| crystal | space group | theory | result |
|---|---|---|---|
| Sc3O4I | Cmcm | r2SCAN | electron DOS effective mass 2.3 mₑ; effective conduction band density of states (300 K) 8.7e+19 cm^-3; ΔE to next CB 0.04 eV; effective mass of a hole (m*_h) 1.5 mₑ; m_h* (DOS) 4.0 mₑ; hole effective density of states (Nv) at room temperature 2e+20 cm^-3 |
| AgMn(PO4)2 | C2/m | r2SCAN+U | electron DOS effective mass 1.4 mₑ; effective conduction band density of states (300 K) 4.3e+19 cm^-3; energy offset of the next same-spin conduction band 1.21 eV; effective mass of a hole (m*_h) 1.5 mₑ; m_h* (DOS) 2.4 mₑ; hole effective density of states (Nv) at room temperature 9.6e+19 cm^-3 |
| BaSrVF6 | P-31c | r2SCAN+U | electron DOS effective mass 0.35 mₑ; effective conduction band density of states (300 K) 5.2e+18 cm^-3; energy offset of the next same-spin conduction band 1.24 eV; absolute energy difference between the majority- and minority-spin conduction band edges 0.17 eV; m_h* (DOS) 37 mₑ; hole effective density of states (Nv) at room temperature 5.6e+21 cm^-3 |
| tetragonal FeCu₂GeSe₄ | I4̄2m | r2SCAN | electron DOS effective mass 3.5 mₑ; effective conduction band density of states (300 K) 1.6e+20 cm^-3; energy offset of the next same-spin conduction band 0.22 eV; effective mass of a hole (m*_h) 1.2 mₑ; m_h* (DOS) 1.4 mₑ; hole effective density of states (Nv) at room temperature 4.2e+19 cm^-3 |
| triclinic C₁₄H₇ClN₄O₅ | P1̄ | r2SCAN+rVV10 | electron DOS effective mass 9.8 mₑ; effective conduction band density of states (300 K) 7.8e+20 cm^-3; ΔE to next CB 0.00 eV; effective mass of a hole (m*_h) 20 mₑ; m_h* (DOS) 11 mₑ; hole effective density of states (Nv) at room temperature 8.6e+20 cm^-3 |
| trigonal Hg₃SiS₂F₆ | P3̄m1 | r2SCAN+rVV10 | electron DOS effective mass 0.73 mₑ; effective conduction band density of states (300 K) 1.6e+19 cm^-3; ΔE to next CB 1.59 eV; effective mass of a hole (m*_h) 4.2 mₑ; m_h* (DOS) 11 mₑ; hole effective density of states (Nv) at room temperature 9.7e+20 cm^-3 |
| orthorhombic CeLi₄O₄ | Cmcm | r2SCAN | electron DOS effective mass 27 mₑ; effective conduction band density of states (300 K) 3.5e+21 cm^-3; ΔE to next CB 0.00 eV; effective mass of a hole (m*_h) 1.9 mₑ; m_h* (DOS) 2.4 mₑ; hole effective density of states (Nv) at room temperature 9.1e+19 cm^-3 |
| orthorhombic Cu₃Ca₂O₅ | Cmmm | r2SCAN | electron DOS effective mass 7.2 mₑ; effective conduction band density of states (300 K) 4.8e+20 cm^-3; energy offset of the next same-spin conduction band 0.71 eV; effective mass of a hole (m*_h) 0.77 mₑ; m_h* (DOS) 3.7 mₑ; hole effective density of states (Nv) at room temperature 1.8e+20 cm^-3 |
| monoclinic Mo₂ZnO₇ | P2₁ | r2SCAN | electron DOS effective mass 10 mₑ; effective conduction band density of states (300 K) 8.1e+20 cm^-3; ΔE to next CB 0.00 eV; effective mass of a hole (m*_h) 4.6 mₑ; m_h* (DOS) 5.7 mₑ; hole effective density of states (Nv) at room temperature 3.4e+20 cm^-3 |
| monoclinic Sr₃Tl₂I₈ | C2/m | r2SCAN+rVV10 | electron DOS effective mass 0.74 mₑ; effective conduction band density of states (300 K) 1.6e+19 cm^-3; ΔE to next CB 0.13 eV; effective mass of a hole (m*_h) 2.9 mₑ; m_h* (DOS) 4.2 mₑ; hole effective density of states (Nv) at room temperature 2.2e+20 cm^-3 |
| monoclinic CeLaCs₂S₄ | P2/m | r2SCAN+rVV10 | electron DOS effective mass 0.94 mₑ; effective conduction band density of states (300 K) 2.3e+19 cm^-3; energy offset of the next same-spin conduction band 0.00 eV; absolute energy difference between the majority- and minority-spin conduction band edges 0.05 eV; m_h* (DOS) 14 mₑ; hole effective density of states (Nv) at room temperature 1.4e+21 cm^-3 |
| triclinic C₂₆H₂₂Cu₃N₈O₁₀ | P1̄ | r2SCAN+rVV10 | electron DOS effective mass 13 mₑ; effective conduction band density of states (300 K) 1.2e+21 cm^-3; energy offset of the next same-spin conduction band 0.25 eV; absolute energy difference between the majority- and minority-spin conduction band edges 0.26 eV; effective mass of a hole (m*_h) 3.1 mₑ; m_h* (DOS) 5.6 mₑ |
| monoclinic SnMgAsP | Cc | r2SCAN+rVV10 | electron DOS effective mass 0.13 mₑ; effective conduction band density of states (300 K) 1.2e+18 cm^-3; ΔE to next CB 0.34 eV; effective mass of a hole (m*_h) 0.51 mₑ; m_h* (DOS) 0.68 mₑ; hole effective density of states (Nv) at room temperature 1.4e+19 cm^-3 |
| tetragonal NdCsF₄ | P4/mmm | r2SCAN | electron DOS effective mass 0.96 mₑ; effective conduction band density of states (300 K) 2.4e+19 cm^-3; ΔE to next CB 1.19 eV; effective mass of a hole (m*_h) 3.8 mₑ; m_h* (DOS) 5.7 mₑ; hole effective density of states (Nv) at room temperature 3.5e+20 cm^-3 |
| trigonal MnInB₂F₈ | P3̄m1 | r2SCAN+U | electron DOS effective mass 2.9 mₑ; effective conduction band density of states (300 K) 1.2e+20 cm^-3; energy offset of the next same-spin conduction band 0.68 eV; effective mass of a hole (m*_h) 0.36 mₑ; m_h* (DOS) 1.8 mₑ; hole effective density of states (Nv) at room temperature 6.1e+19 cm^-3 |
| tetragonal Fe₈Ba₆S₁₅ | I4/m | r2SCAN | electron DOS effective mass 3.5 mₑ; effective conduction band density of states (300 K) 1.7e+20 cm^-3; energy offset of the next same-spin conduction band 0.00 eV; effective mass of a hole (m*_h) 20 mₑ; m_h* (DOS) 11 mₑ; hole effective density of states (Nv) at room temperature 8.5e+20 cm^-3 |